Computed values

G0W0@ωB97X-D3(BJ)//ωB97X-D3(BJ) predicts that gaseous H2NCH2CH2NH2 (name: ethylenediamine) (remark: not checked against measurements) has an ionisation energy of occupied level 10, counted from the highest, degenerate levels grouped of 23.1 eV, an ionisation energy of occupied level 11, counted from the highest, degenerate levels grouped of 27.2 eV and an ionisation energy of occupied level 12, counted from the highest, degenerate levels grouped of 28.2 eV.